Within DFT-HSE06, Hf_Ga in zinc-blende gallium phosphide (lowest-energy configuration for each charge state) (remark: not checked against measurements) is found to have a change in defect formation energy at -1.5% volumetric strain under hydrostatic deformation, charge state +1, Fermi level at the VBM of 108 meV, a change in defect formation energy at +1.5% volumetric strain under hydrostatic deformation, charge state +1, Fermi level at the VBM of -103 meV, a change in defect formation energy at -2% biaxial strain in the (001) plane, most favorable orientation, charge state +1, Fermi level at the VBM of 229 meV, a change in defect formation energy at +2% biaxial strain in the (001) plane, most favorable orientation, charge state +1, Fermi level at the VBM of -32 meV, a strain-induced shift in formation energy for the lowest-energy defect orientation, uniaxial stress along [110], -1% strain, q = +1, E_F = E_VBM of 96 meV and a strain-induced shift in formation energy for the lowest-energy defect orientation, uniaxial stress along [110], +1% strain, q = +1, E_F = E_VBM of -8 meV.
Within DFT-HSE06, B substituting for Si complexed with vanadium substituting for Si in 4H-silicon carbide (lowest-energy configuration for each charge state) (remark: not checked against measurements) is found to have a hydrostatic strain-induced shift in formation energy for charge state q = 0 at ΔV/V = -1.5% of -108 meV, a hydrostatic strain-induced shift in formation energy for charge state q = 0 at ΔV/V = +1.5% of 103 meV, a change in defect formation energy at -2% biaxial strain in the (001) plane for charge state 0 of -268 meV, a change in defect formation energy at +2% biaxial strain in the (001) plane for charge state 0 of 178 meV, a change in defect formation energy at -1% strain under uniaxial stress along [100] for charge state 0, most favorable orientation of -53 meV and a change in defect formation energy at +1% strain under uniaxial stress along [100] for charge state 0, most favorable orientation of 32 meV.
Within DFT-HSE06, the (B_Si–Ti_Si) defect complex in beta-silicon nitride (lowest-energy configuration for each charge state) (remark: not checked against measurements) is found to have a change in defect formation energy at -1.5% volumetric strain under hydrostatic deformation, charge state -1, Fermi level at the VBM of -15 meV, a change in defect formation energy at +1.5% volumetric strain under hydrostatic deformation, charge state -1, Fermi level at the VBM of 8 meV, a formation energy at -2% (001) biaxial strain relative to the unstrained crystal, charge state -1, Fermi level at the valence band maximum of -171 meV, a formation energy at +2% (001) biaxial strain relative to the unstrained crystal, charge state -1, Fermi level at the valence band maximum of 55 meV, a strain-induced shift in formation energy for the lowest-energy defect orientation, uniaxial stress along [100], -1% strain, q = -1, E_F = E_VBM of -47 meV and a strain-induced shift in formation energy for the lowest-energy defect orientation, uniaxial stress along [100], +1% strain, q = -1, E_F = E_VBM of -34 meV.
The (Ag_Zn–Al_Zn) defect complex in wurtzite zinc oxide (lowest-energy configuration for each charge state) was studied in DFT-HSE06 (remark: not checked against measurements), where its change in defect formation energy at -1.5% volumetric strain under hydrostatic deformation, charge state +1, Fermi level at the VBM equals 54 meV, its change in defect formation energy at +1.5% volumetric strain under hydrostatic deformation, charge state +1, Fermi level at the VBM equals -54 meV, its formation energy at +2% (001) biaxial strain relative to the unstrained crystal, charge state +1, Fermi level at the valence band maximum equals -228 meV, its strain-induced shift in formation energy for the lowest-energy defect orientation, uniaxial stress along [100], -1% strain, q = +1, E_F = E_VBM equals 30 meV and its strain-induced shift in formation energy for the lowest-energy defect orientation, uniaxial stress along [100], +1% strain, q = +1, E_F = E_VBM equals -37 meV.
Y on Ge's site next to a vacancy of O in alpha-quartz GeO2 in P3121 (in its lowest form at each charge) was studied in DFT-HSE06 (remark: not checked against measurements), where its change in defect formation energy at -1.5% volumetric strain under hydrostatic deformation, charge state +1, Fermi level at the VBM equals 11 meV, its change in defect formation energy at +1.5% volumetric strain under hydrostatic deformation, charge state +1, Fermi level at the VBM equals -21 meV, its formation energy at -2% (001) biaxial strain relative to the unstrained crystal, charge state +1, Fermi level at the valence band maximum equals 13 meV, its formation energy at +2% (001) biaxial strain relative to the unstrained crystal, charge state +1, Fermi level at the valence band maximum equals -62 meV, its strain-induced shift in formation energy for the lowest-energy defect orientation, uniaxial stress along [100], -1% strain, q = +1, E_F = E_VBM equals -4 meV and its strain-induced shift in formation energy for the lowest-energy defect orientation, uniaxial stress along [100], +1% strain, q = +1, E_F = E_VBM equals -10 meV.
Hf on Al's site next to Y on Al's site in wurtzite AlN in P63mc (in its lowest form at each charge) was studied in DFT-HSE06 (remark: not checked against measurements), where its change in defect formation energy at -1.5% volumetric strain under hydrostatic deformation, charge state -1, Fermi level at the VBM equals 454 meV, its change in defect formation energy at +1.5% volumetric strain under hydrostatic deformation, charge state -1, Fermi level at the VBM equals -445 meV, its formation energy at -2% (001) biaxial strain relative to the unstrained crystal, charge state -1, Fermi level at the valence band maximum equals 1312 meV, its formation energy at +2% (001) biaxial strain relative to the unstrained crystal, charge state -1, Fermi level at the valence band maximum equals -1351 meV, its strain-induced shift in formation energy for the lowest-energy defect orientation, uniaxial stress along [100], -1% strain, q = -1, E_F = E_VBM equals 236 meV and its strain-induced shift in formation energy for the lowest-energy defect orientation, uniaxial stress along [100], +1% strain, q = -1, E_F = E_VBM equals -253 meV.
The (Be_In–P_In) defect complex in ZB indium phosphide (lowest-energy configuration for each charge state) was studied in DFT-HSE06, where its change in defect formation energy at -1.5% volumetric strain under hydrostatic deformation, charge state -1, Fermi level at the VBM equals -227 meV, its change in defect formation energy at +1.5% volumetric strain under hydrostatic deformation, charge state -1, Fermi level at the VBM equals 209 meV, its change in defect formation energy at -2% biaxial strain in the (001) plane, most favorable orientation, charge state -1, Fermi level at the VBM equals -429 meV, its change in defect formation energy at +2% biaxial strain in the (001) plane, most favorable orientation, charge state -1, Fermi level at the VBM equals 47 meV, its strain-induced shift in formation energy for the lowest-energy defect orientation, uniaxial stress along [110], -1% strain, q = -1, E_F = E_VBM equals -178 meV and its strain-induced shift in formation energy for the lowest-energy defect orientation, uniaxial stress along [110], +1% strain, q = -1, E_F = E_VBM equals -61 meV.
Zr on Si's site next to a vacancy of Si in alpha-quartz SiO2 in P3221 (in its lowest form at each charge) was studied in DFT-HSE06 (remark: the supercell may bias an open shell's anisotropy; depends on the cell's size; not checked against measurements), where its change in defect formation energy at -1.5% volumetric strain under hydrostatic deformation, charge state -1, Fermi level at the VBM equals 20 meV, its change in defect formation energy at +1.5% volumetric strain under hydrostatic deformation, charge state -1, Fermi level at the VBM equals -11 meV, its formation energy at -2% (001) biaxial strain relative to the unstrained crystal, charge state -1, Fermi level at the valence band maximum equals 26 meV, its strain-induced shift in formation energy for the lowest-energy defect orientation, uniaxial stress along [100], -1% strain, q = -1, E_F = E_VBM equals -114 meV and its strain-induced shift in formation energy for the lowest-energy defect orientation, uniaxial stress along [100], +1% strain, q = -1, E_F = E_VBM equals -82 meV.
Within DFT-HSE06, the (Nb_Hf–Y_Hf) defect complex in m-hafnia (lowest-energy configuration for each charge state) (remark: the supercell may bias an open shell's anisotropy; not checked against measurements) is found to have a change in defect formation energy at -1.5% volumetric strain under hydrostatic deformation, charge state +1, Fermi level at the VBM of 49 meV, a change in defect formation energy at +1.5% volumetric strain under hydrostatic deformation, charge state +1, Fermi level at the VBM of -77 meV, a formation energy at -2% (001) biaxial strain relative to the unstrained crystal, charge state +1, Fermi level at the valence band maximum of 51 meV, a formation energy at +2% (001) biaxial strain relative to the unstrained crystal, charge state +1, Fermi level at the valence band maximum of -139 meV, a formation energy relative to the unstrained crystal at -1% strain under [100] uniaxial stress, charge +1, Fermi energy at the valence band edge of 3 meV and a formation energy relative to the unstrained crystal at +1% strain under [100] uniaxial stress, charge +1, Fermi energy at the valence band edge of -13 meV.
Zr on Al's site next to Zr on Al's site in α-Al2O3 in R-3c (in its lowest form at each charge) was studied in DFT-HSE06 (remark: the spin is unsure; not checked against measurements), where its hydrostatic strain-induced shift in formation energy for charge state q = 0 at ΔV/V = -1.5% equals 565 meV, its hydrostatic strain-induced shift in formation energy for charge state q = 0 at ΔV/V = +1.5% equals -545 meV, its change in defect formation energy at -2% biaxial strain in the (001) plane for charge state 0 equals 1464 meV, its change in defect formation energy at +2% biaxial strain in the (001) plane for charge state 0 equals -1392 meV, its change in defect formation energy at -1% strain under uniaxial stress along [100] for charge state 0, most favorable orientation equals 250 meV and its change in defect formation energy at +1% strain under uniaxial stress along [100] for charge state 0, most favorable orientation equals -250 meV.
Be on Ga's site next to Ti on Ga's site in β-Ga2O3 in C2/m (in its lowest form at each charge) was studied in DFT-HSE06 (remark: not checked against measurements), where its hydrostatic strain-induced shift in formation energy for charge state q = 0 at ΔV/V = -1.5% equals -117 meV, its hydrostatic strain-induced shift in formation energy for charge state q = 0 at ΔV/V = +1.5% equals 107 meV, its change in defect formation energy at -2% biaxial strain in the (001) plane for charge state 0 equals -264 meV, its change in defect formation energy at +2% biaxial strain in the (001) plane for charge state 0 equals 244 meV, its strain-induced shift in formation energy for charge state q = 0, uniaxial stress along [100], ε = -1% equals -19 meV and its strain-induced shift in formation energy for charge state q = 0, uniaxial stress along [100], ε = +1% equals 19 meV.
Within DFT-HSE06, Fe on Ga's site next to a vacancy of Ga in wurtzite GaN in P63mc (in its lowest form at each charge) (remark: the spin is unsure; not checked against measurements) is found to have a hydrostatic strain-induced shift in formation energy for charge state q = 0 at ΔV/V = -1.5% of 57 meV, a hydrostatic strain-induced shift in formation energy for charge state q = 0 at ΔV/V = +1.5% of -76 meV, a change in defect formation energy at +2% biaxial strain in the (001) plane for charge state 0 of -232 meV, a change in defect formation energy at -1% strain under uniaxial stress along [100] for charge state 0, most favorable orientation of 16 meV and a change in defect formation energy at +1% strain under uniaxial stress along [100] for charge state 0, most favorable orientation of -37 meV.
Within DFT-HSE06, Al on Sn's site next to Ga on Sn's site in rutile SnO2 in P42/mnm (in its lowest form at each charge) (remark: the pair may not be bound; not checked against measurements) is found to have a change in defect formation energy at -1.5% volumetric strain under hydrostatic deformation, charge state -2, Fermi level at the VBM of -212 meV, a change in defect formation energy at +1.5% volumetric strain under hydrostatic deformation, charge state -2, Fermi level at the VBM of 192 meV, a formation energy at -2% (001) biaxial strain relative to the unstrained crystal, charge state -2, Fermi level at the valence band maximum of -251 meV, a formation energy at +2% (001) biaxial strain relative to the unstrained crystal, charge state -2, Fermi level at the valence band maximum of 141 meV, a formation energy relative to the unstrained crystal at -1% strain under [100] uniaxial stress, charge -2, Fermi energy at the valence band edge of -16 meV and a formation energy relative to the unstrained crystal at +1% strain under [100] uniaxial stress, charge -2, Fermi energy at the valence band edge of 25 meV.
Na on Zn's site next to a vacancy of S in zinc-blende ZnS in F-43m (in its lowest form at each charge) was studied in DFT-HSE06 (remark: not checked against measurements), where its change in defect formation energy at -1.5% volumetric strain under hydrostatic deformation, charge state -1, Fermi level at the VBM equals -107 meV, its change in defect formation energy at +1.5% volumetric strain under hydrostatic deformation, charge state -1, Fermi level at the VBM equals 87 meV, its change in defect formation energy at -2% biaxial strain in the (001) plane, most favorable orientation, charge state -1, Fermi level at the VBM equals -197 meV, its change in defect formation energy at +2% biaxial strain in the (001) plane, most favorable orientation, charge state -1, Fermi level at the VBM equals -21 meV, its strain-induced shift in formation energy for the lowest-energy defect orientation, uniaxial stress along [110], -1% strain, q = -1, E_F = E_VBM equals -95 meV and its strain-induced shift in formation energy for the lowest-energy defect orientation, uniaxial stress along [110], +1% strain, q = -1, E_F = E_VBM equals -21 meV.
Within DFT-HSE06, the (C_O–Ti_Zr) defect complex in m-zirconium dioxide (lowest-energy configuration for each charge state) (remark: not checked against measurements) is found to have a change in defect formation energy at -1.5% volumetric strain under hydrostatic deformation, charge state +4, Fermi level at the VBM of 133 meV, a change in defect formation energy at +1.5% volumetric strain under hydrostatic deformation, charge state +4, Fermi level at the VBM of -202 meV, a formation energy at -2% (001) biaxial strain relative to the unstrained crystal, charge state +4, Fermi level at the valence band maximum of -85 meV, a formation energy at +2% (001) biaxial strain relative to the unstrained crystal, charge state +4, Fermi level at the valence band maximum of -261 meV, a formation energy relative to the unstrained crystal at -1% strain under [100] uniaxial stress, charge +4, Fermi energy at the valence band edge of -78 meV and a formation energy relative to the unstrained crystal at +1% strain under [100] uniaxial stress, charge +4, Fermi energy at the valence band edge of 54 meV.
Within DFT-HSE06, Ni_Ga in CuAu-I ordered InGaAs₂ in P-4m2 (chemically ordered alloy, most stable configuration at every charge state) (remark: not checked against measurements) is found to have a change in defect formation energy at -1.5% volumetric strain under hydrostatic deformation, charge state -1, Fermi level at the VBM of -31 meV, a change in defect formation energy at +1.5% volumetric strain under hydrostatic deformation, charge state -1, Fermi level at the VBM of 28 meV, a formation energy at -2% (001) biaxial strain relative to the unstrained crystal, charge state -1, Fermi level at the valence band maximum of -60 meV, a formation energy at +2% (001) biaxial strain relative to the unstrained crystal, charge state -1, Fermi level at the valence band maximum of 5 meV, an E_form(ε = -1%) − E_form(ε = 0), uniaxial σ ∥ [100] in tetragonal indexing, q = -1, E_F = E_V, lowest-energy orientation of -73 meV and an E_form(ε = +1%) − E_form(ε = 0), uniaxial σ ∥ [100] in tetragonal indexing, q = -1, E_F = E_V, lowest-energy orientation of -44 meV.